First-principles data

| Crystal | Symmetry | System | Functional | Remark | Result | experimental value |
|---|---|---|---|---|---|---|
| HfSn$_{3}$O$_{8}$ | P-4m2 | - | LDA (VWN) | - | theoretical direct band gap 1.387 eV | - |
| ordered Si$_{2.5}$Ge$_{0.5}$Sb$_{4}$ | Pm | - | DFT-PBE | - | near-Fermi-level density of states (DOS, window half-width ≈ 0.4 eV) 0.329 states/eV per atom | - |
| HfZrTaSe$_{6}$ | - | nanosheet | DFT-PBE | - | vacuum work function 4.99 eV | - |
| CdRh2O4 | Fd-3m | - | DFT-PBEsol | without LO-TO splitting | highest-frequency Γ mode without LO–TO splitting 605 cm-1 | - |
| Hg4Cr2As3I3 | Pm | spins ferromagnetic | DFT-PBEsol | - | E$_{form}$ 0.03 eV per atom | - |
| hafnium germanate | Cmmm | under biaxial strain of +2% in the (001) plane | DFT-PBE | - | theoretical electronic band gap 1.71 eV | - |
| wurtzite boron phosphide | - | - | DFT-PBEsol | - | softest optical mode frequency at q = 0 (negative if unstable) 209.6 cm-1; ε$_{∞}$ (isotropic average) 9.290 | BP (zinc-blende, F-43m): electronic permittivity = 8.2 |
| SnSi7C8 | Cm | - | DFT-r2SCAN | doubtful | average electron effective mass 0.35 mₑ | - |
| Ga$_{4}$PN$_{3}$ | P-43m | external pressure of 10 GPa | DFT (LDA) | without LO-TO splitting | highest-frequency Γ mode without LO–TO splitting 614 cm-1 | - |
| gallium(II) sulfide | - | nanosheet | PBE0@PBE | - | ionization potential (IP) 7.08 eV | - |
| ScTaP$_{2}$Cl$_{2}$ | R-3m | - | PET-OMat-S (machine-learned potential) | without LO-TO splitting | highest-frequency Γ mode without LO–TO splitting 322 cm-1 | - |
| AlB2-type tantalum diboride | P6/mmm | - | WC | - | softest optical mode frequency at q = 0 (negative if unstable) 409.2 cm-1 | - |